First-principles data

| crystal | symmetry | case | method | remark | result |
|---|---|---|---|---|---|
| Mn3Fe3Zr2N2 | P-4m2 | - | LDA | - | formation energy from the elements -0.6 eV/atom |
| zinc silicon nitride | R3m | - | PBEsol | - | single-crystal elastic constant C13 95.63 GPa; single-crystal elastic constant C33 369.6 GPa; single-crystal elastic constant C44 77.26 GPa; Poisson's ratio (Voigt–Reuss–Hill average) 0.284; polycrystalline longitudinal sound velocity 8.014 km/s; polycrystalline transverse sound velocity 4.398 km/s |
| Al₂SeS | P-6m2 | - | PET-OMAD-S+D3(BJ) (machine-learned potential) | - | average volume per atom 22 Å³ per atom |
| strontium copper oxide (SrCu₂O₂) | I4₁/amd | (001) in-plane biaxial strain of -1.6% | MACE-MPA-0 (machine-learned potential) | - | average volume per atom 15 Å³ per atom |
| ScSbTe₃ | - | 2D sheet | PBEsol | - | CBM effective mass 0.20 m_0 |
| chromium tantalum selenide (CrTaSe₄) | P-6m2 | - | LDA | doubtful: it includes the strain energy of another functional's geometry | formation energy from the elements -0.6 eV/atom |
| zirconium niobium tungsten nitride (ZrNbW₂N₄) | Pmm2 | - | PET-OMat-S (machine-learned potential) | - | formation energy from the elements -0.8 eV/atom |
| HfNbSe₂Te₂ | - | 2D sheet | r2SCAN | - | calculated bandgap 0.0 eV |
| sodium antimony hexafluoride | Fm-3m | -0.8% uniaxial deformation along [110] | PBEsol | without LO-TO splitting | top zone-centre optical mode 630 cm-1 |
| trigonal Te | P3121 | +0.8% biaxial strain in the (0001) plane | PBE+D3(BJ) | - | strain energy Es 0.481 meV atom⁻¹; mean in-plane normal stress in the tension-positive convention 0.316 GPa |
| yttrium scandium oxide (Y₃ScO₆) | R3 | +1% biaxial (10-10) strain at constant perpendicular cell length | LDA | - | strain energy Es 2.805 meV atom⁻¹; mean in-plane normal stress in the tension-positive convention 3.356 GPa |
| Ge2SbBiS5 | P3m1 | - | r²SCAN+rVV10 | doubtful | orientationally averaged effective hole mass (harmonic average) 0.323 m_0 |
| AuIn₄ intermetallic | Ccce | - | PBEsol | - | average volume per atom 24 Å³ per atom |
| Sn₄S₄Te₃Se | - | 2D sheet | PBEsol | - | a 7.594 Å; average nearest-neighbour interatomic distance 2.686 Å; vertical distance between the top and bottom atoms 3.309 Å; smallest first-neighbour distance of selenium 2.693 Å; maximum first-shell Se–neighbour separation r_max 2.693 Å |
| LiRuIn₂ intermetallic | Fm-3m | (110) in-plane biaxial strain of +3% | PBE | - | lowest zone-center optical phonon frequency (negative if imaginary) 105.3 cm-1 |
| molybdenum tungsten nitride (MoWN₂) | P-3m1 | - | PBE | - | a 2.859 Å; lattice constant c 5.745 Å; theoretical density 12.57 g/cm3; average nearest-neighbour interatomic distance 2.185 Å; smallest first-neighbour distance of tungsten 2.182 Å; maximum first-shell W–neighbour separation r_max 2.182 Å |